Compound  Space group  Theory  Remark  Formation energy referenced to the R3m phases of Li2MgCoN2 and Li2CdCoN2 [meV/atom]
Co2CdMgLi4N4  Pm  DFT-HSE06  not the ground state; doubtful: the cell and its end members may not have kept one structure  -152.5